First-principles data

Ta2Mo4B3C [Amm2] by rSCAN (remark: doubtful: it includes the strain energy of another functional's geometry) → formation energy per atom -0.29 eV per atom
RbCrS₂O₈ [#147] by PBEsol+SOC → max. atomic spin moment ms 2.775 Bohr magnetons, highest atom-resolved orbital moment mL in absolute value 0.040 Bohr magnetons